With r²SCAN, we obtain for Rh₉Co₂Fe (space group P4/mmm, No. 123) (remark: metallic, and in good metals electrons carry most of the heat) a Pugh's ductility index (B/G) of 2.09, a longitudinal wave velocity of 5.98 km/s, a shear-wave speed cs of 3.23 km/s, an average sound velocity of 3.60 km/s, a Debye temperature TD of 452 K and a theoretical minimum κL of 1.2 W/mK.